Calculated properties

* C15 LaNi₂ in Fd3̄m: r²SCAN crystallographic density Dx 8.71 g/cm^3, energy above the convex hull of competing phases 25 meV/atom, cohesive energy of the solid 4.66 eV atom⁻¹, total DOS at the Fermi energy 0.50 per eV per atom
* GaRhY₂ in Fm3̄m: r²SCAN+rVV10 crystallographic density Dx 6.87 g/cm^3, energy above the convex hull of competing phases 97 meV/atom, cohesive energy of the solid 5.11 eV atom⁻¹, total DOS at the Fermi energy 0.49 per eV per atom
* CaCs₂O₇V₂ in P2₁/c: r²SCAN+U crystallographic density Dx 3.90 g/cm^3, energy above the convex hull of competing phases -23 meV/atom
* CV₃ in P6₃22: r²SCAN crystallographic density Dx 5.86 g/cm^3, energy above the convex hull of competing phases 111 meV/atom, cohesive energy of the solid 5.73 eV atom⁻¹, total DOS at the Fermi energy 0.76 per eV per atom